Within HSE06, a sulfur atom occupying an arsenic lattice site neighboring gallium on the arsenic site in GaAs (gallium monoarsenide) (charge 0, spin 1/2, about C1 symmetry, nucleus: As with 4 Ga at 2.45 to 2.51 Å, 3.95 Å from the atom with the most spin) (remark: sensitive to the k-mesh; the sign means little, as η is near 1) is found to have a quadrupole coupling eQVzz/h of ⁷⁵As of -12.9 MHz and a field-gradient asymmetry η of 0.90.